DFT results

ordered Mg₀.₂₅Zn₀.₇₅Se (space group No. 221) was studied in GGA-PBE, where its θ_D from the mean sound velocity equals 301.6 K. Within PBE+D3(BJ), a two-dimensional structure of CaH₄CdO₄ (space group No. 10) (1L) is found to have a vertical height h between the lowest and highest atoms of 4.214 angstrom, an a of 3.580 angstrom and a length of lattice vector b of 6.146 angstrom. Within MACE-MPA-0 (machine-learned potential), the (100) face of TiAl3-type NbGa₃ (3.8 Å thick film) is found to have a surface energy of 1.48 J/m2. The point defect Al_Zn in CdZnSeTe (space group No. 160) (dopant: Al, 25%) was studied in PBE+rVV10L (remark: doubtful), where its M_tot per cell equals 0.000 μB and its maximum spin magnetic moment on a single atom equals 0.000 μB.